Computed values

1. Si7C4Ge3 (P1), neutral Si vacancy (site 2 of 7), 28-atom cell, from the pure elements: DFT (LDA) (remark: doubtful: it includes the strain energy of another functional's geometry) ΔE$_f$ 1.46 eV
2. PdCu2In (P4/mmm), neutral Pd-on-In antisite, 32-atom cell, from the pure elements: DFT (r2SCAN) (remark: doubtful) ΔE$_f$ -0.01 eV
3. NaNiSO4F (C2/c), neutral F vacancy, 32-atom cell, from the pure elements: r2SCAN+rVV10 (remark: not the ground state; doubtful: it includes the strain energy of another functional's geometry) ΔE$_f$ 5.12 eV
4. Bi$_3$InTe$_6$ (Cmc2$_1$), neutral H interstitial, 40-atom supercell, elemental reference states: PET-OMat-S (machine-learned potential) ΔE$_f$ 0.33 eV
5. Mg$_4$IrCu$_3$ (P4/mmm), neutral Cu antisite on the Ir site, 32-atom supercell, elemental reference states: DFT (r2SCAN) ΔE$_f$ 0.76 eV
6. Al5As4Sb (Cm), neutral Sb vacancy, 50-atom cell, from the pure elements: r2SCAN+D4 (remark: doubtful: it includes the strain energy of another functional's geometry) ΔE$_f$ 3.34 eV
7. VNbO4 (P-6m2), neutral Nb vacancy, 24-atom cell, from the pure elements: HSE06+D3(BJ) (remark: doubtful: it includes the strain energy of another functional's geometry) ΔE$_f$ 7.17 eV
8. MgCdZn$_2$O$_4$ (Pmm2), neutral Zn monovacancy, 32-atom supercell, elemental reference states: DFT (r2SCAN) ΔE$_f$ 6.39 eV